a perfect crystal of fcc Cu, pulled normal to (11-1) at 0 K with the lateral lattice held and no shear, in its smallest cell, which allows no slip, tension positive by RPBE → normal stress under 30% tensile strain 17.0 GPa